{"compound": "BN", "system": "recoil event initiated on the boron sublattice, hexagonal BN structure, bonded to 3 N, 192-atom cell at 0 K, at r2SCAN+rVV10's lattice, kicked about 3° off [-1010], 3° from pointing at a bonded neighbour, on a line that passes 0.1 Å from the N atom 1.4 Å ahead, one trajectory after a recoil of 39.1 eV", "method": "PBEsol on r2SCAN geometries", "remark": "not checked against measurements", "potential energy over the perfect crystal's (at the trajectory's highest frame) [eV]": 28.13}
{"compound": "InP", "space_group": "F-43m", "system": "recoil event initiated on the indium sublattice, PKA bonded to 4 P, 144-atom supercell, T = 0 K, recoil about 3° off [-1-1-1] and 68° from the direction to a bonded neighbor, impact parameter 2.2 Å with the P atom 4.4 Å ahead, single trajectory at a PKA energy of 10.9 eV", "method": "r2SCAN molecular dynamics", "remark": "may be off, as a trajectory didn't conserve energy well", "potential energy over the perfect crystal's (at 7.84 fs) [eV]": 0.34, "potential energy over the perfect crystal's (at 10.51 fs) [eV]": 0.54, "potential energy over the perfect crystal's (at 15.94 fs) [eV]": 0.97, "potential energy over the perfect crystal's (at 24.31 fs) [eV]": 1.61, "potential energy over the perfect crystal's (at 33.02 fs) [eV]": 2.32, "potential energy over the perfect crystal's (at 51.96 fs) [eV]": 4.20}
{"compound": "Si2N2O", "system": "recoil event initiated on the oxygen sublattice, sinoite-type, a > b > c, coordinated by 2 Si, 200-atom cell, T = 0 K, initial velocity along [-0.18 0.26 1], 61° from a bond vector toward a neighbor, aimed to miss the N atom 2.5 Å ahead by 1.3 Å, one run at a recoil energy of 18.8 eV", "method": "PBEsol on r2SCAN geometries", "remark": "not checked against measurements", "potential energy over the perfect crystal's (at the trajectory's highest frame) [eV]": 14.09}
{"compound": "GaN", "space_group": "P63mc", "system": "recoiling Ga atom, wurtzite structure, bonded to 4 N, 192-atom cell at 0 K, kicked about 3° off the line of one of its bonds, towards that neighbour, 3° from pointing at a bonded neighbour, 108° from the c axis, on a line that passes 0.1 Å from the N atom 1.9 Å ahead, one trajectory after a recoil of 27.1 eV", "method": "RPBE on r2SCAN geometries", "remark": "not checked against measurements", "potential energy over the perfect crystal's (at the trajectory's highest frame) [eV]": 21.85}